| Crystal | Symmetry | Case | Functional | Separation of the zirconium–boron neighbours most extended by the load when sheared to 0% strain [Å] | Separation of the zirconium–boron neighbours most extended by the load when sheared to 1.4% strain [Å] | Separation of the zirconium–boron neighbours most extended by the load when sheared to 3.5% strain [Å] | Separation of the zirconium–boron neighbours most extended by the load when sheared to 7% strain [Å] | Separation of the zirconium–boron neighbours most extended by the load when sheared to 10.5% strain [Å] | Separation of the zirconium–boron neighbours most extended by the load when sheared to 14% strain [Å] |
|---|---|---|---|---|---|---|---|---|---|
| zirconium diboride | P6/mmm | AlB2 prototype, fully relaxed shear in the (10-10)[0001] slip system | r²SCAN | 2.549 | 2.567 | 2.596 | 2.647 | 2.701 | 2.759 |